Simulation summary

MACE-MPA-0 (machine-learned potential) predicts that SrAs2Se2S2 (space group P1) has an incompressibility of 18 GPa.
PBEsol predicts that Li2Cd2Ti (space group P4/m, #83) has an E_f of 0.01 eV atom⁻¹.
WC gives Co4BC (space group Fdd2, #43) a D(E) averaged from about 0.4 eV below to about 0.4 eV above E_F of 1.087 states/eV per atom.
PET-OMat-S (machine-learned potential) gives Ti2PtNi2 (space group P4/mbm, #127) a VRH shear modulus G of 73.24 GPa, an isotropic Young's modulus in the Voigt–Reuss–Hill (VRH) scheme of 193.7 GPa, an elastic constant C11 of 291.3 GPa, an elastic constant C12 of 146.0 GPa, an elastic constant C13 of 137.4 GPa and an elastic constant C33 of 227.7 GPa.
HSE06 predicts that a (100)-oriented MgHg2Zn2Se5 surface (space group I-4m2, #119) (8.3 Å film) has an E_surf of 0.28 J/m².
LDA gives a sheet of TaGeTe4 (space group Cmc21) (1 layer) a work function Φ of 4.56 eV.
r2SCAN gives Mn6SiGe (space group P4/mmm, #123) (remark: doubtful: the cells may be in different spin or electronic states, so their differences needn't come from the stated change) a D(E) averaged from about 0.4 eV below to about 0.4 eV above E_F of 0.611 states/eV per atom, a spin polarisation near the Fermi level of 32.09 %, a largest single-site spin moment (m_max) of 3.236 μB and a ΔE_mix vs. Fm-3m Mn3Ge and Fm-3m Mn3Si of 11.75 meV/atom.
PBEsol gives La substituting for Ba in LiBaP (space group P-6m2) (1 in 8) a substitution energy E_sub of 0.02 eV.
SevenNet-l3i5 (machine-learned potential) gives a neutral Rh vacancy in BaRh2B2 (space group I4/mmm) (25-atom cell, from the pure elements) a formation enthalpy of 2.61 eV.
HISS+SOC gives Al2PAs (space group P-1, #2) a D(E) averaged from about 0.4 eV below to about 0.4 eV above E_F of 0.126 states/eV per atom.
r2SCAN gives Y3RuGa3Ge2 (space group P31m, #157) a D(E) averaged from about 0.4 eV below to about 0.4 eV above E_F of 0.293 states/eV per atom.
LDA gives the point defect V_Zr^{0} in a sheet of Zr2TaSe6 (36-atom cell) a D(E) averaged from about 0.4 eV below to about 0.4 eV above E_F of 0.177 states/eV per atom.